Crystal	Case	Theory	Remark	Calculated Eg(doped) − Eg(undoped), taken between host-like band edges [eV]
S-doped In2O3 (Ia-3, 4.8×10²⁰ cm⁻³, 1.04% of O sites substituted)	periodic array of neutral dopants, at the undoped r2SCAN lattice, no spin-orbit coupling	LAK on r²SCAN geometries	the same calculation in HSE06 missed its lab check; other states lie between the host-like edges	0.053